{"formula": "rock salt lead monotelluride", "sg": "Fm-3m, no. 225", "xc": "WC", "calculated band gap [eV]": 0.64, "measured": "band gap 0.3 eV (298 K)"}
{"formula": "SnSi3", "sg": "Pm, no. 6", "xc": "DFT-HSE06", "calculated band gap [eV]": 0.68}
{"formula": "indium monoarsenide (InAs)", "case": "-3% (001) biaxial strain", "xc": "DFT-PBEsol", "calculated band gap [eV]": 0.00, "measured": "unstrained InAs (F-43m): band gap 0.35 eV (300 K)"}
{"formula": "antifluorite dilithium sulfide", "sg": "Fm-3m, no. 225", "case": "-1% (001) biaxial strain", "xc": "DFT (LDA)", "calculated band gap [eV]": 3.10}
{"formula": "rubidium aluminate (RbAlO2)", "sg": "Fd-3m, no. 227", "case": "-0.8% (111) biaxial strain", "xc": "HSE06@PBE", "calculated band gap [eV]": 5.08}
{"formula": "BaMgSeTe", "sg": "R3m, no. 160", "xc": "DFT-PBEsol", "calculated band gap [eV]": 1.52}
{"formula": "beta-carborundum", "xc": "DFT-PBE", "calculated band gap [eV]": 1.37, "measured": "band gap 2.2 eV (3C, 298 K)"}
{"formula": "HfTaNiSi2", "sg": "I-4m2, no. 119", "xc": "DFT-PBE", "calculated band gap [eV]": 0.00}
{"formula": "LuScSi2O7", "sg": "C2, no. 5", "case": "+3.6% (100) biaxial strain", "xc": "DFT-PBE", "calculated band gap [eV]": 4.41}
{"formula": "InSbS3", "case": "two-dimensional structure", "xc": "HSE06@PBE", "calculated band gap [eV]": 1.53}
{"formula": "SnSiO4", "sg": "F-43m, no. 216", "case": "at 5 GPa", "xc": "DFT-r2SCAN", "calculated band gap [eV]": 4.13}
{"formula": "Ru2Ni", "sg": "P-3m1, no. 164", "xc": "rSCAN", "calculated band gap [eV]": 0.00}